Simulation summary

Task: estimate the PBEsol on HSE06 geometries result for W on In's site next to a vacancy of In in InGaZnO4 (space group P2/m) (Ga and Zn ordered in rows, charge +2, spin 1, on the In site with 6 O at a mean 2.19 Å and the In site with 6 O at a mean 2.19 Å, about C2 symmetry, nucleus: Ga with 5 O at 1.87 to 2.21 Å, 3.83 Å from the atom with the most spin, mean of 2 alike).
Answer: ⁶⁹Ga quadrupole coupling constant 8.79 MHz and spin density integrated over the atom's Voronoi cell -0.001 electrons